| crystal | symmetry | functional | average DOS within approximately ±0.2 eV of the Fermi level [states/eV per atom] | Voigt–Reuss–Hill shear modulus [GPa] | polycrystalline Young's modulus (Hill) [GPa] | elastic tensor component C11 [GPa] | elastic tensor component C12 [GPa] | elastic tensor component C44 [GPa] |
|---|---|---|---|---|---|---|---|---|
| La3RuSi | Pm-3m | SOGGA | 0.549 | 27.81 | 72.71 | 115.9 | 36.36 | 21.81 |